Calculated properties

crystal & system & functional & remark & lower bound on log10 of the TiN(100):Si₃N₄ uptake-rate ratio at 350 °C & upper limit of lg(R_TiN(100)/R_Si₃N₄) at T = 350 °C \\
\hline
bare TiN(100) versus amorphous Si3N4 with 4.3 NH2 and 4.3 NH per nm² & initial uptake of RuO4 after the inhibitor isopropanol (100 Pa; a layer with a one-molecule gap in each cell wherever it stays), precursor at 10 Pa & transition-state theory on optB88-vdW//r²SCAN+rVV10 (no better than guessing on published processes) & r2SCAN+rVV10 missed its lab check on sticking probabilities; first steps on ideal surfaces, not a film's selectivity; one patch of a glass that a learned potential made; the limits are for a further step that takes 1 s or no time; the slab has a lower form; this approach missed its lab check on selectivity; uptake on Si3N4 is rough; uptake on TiN(100) is rough & 6.7 & 8.4 \\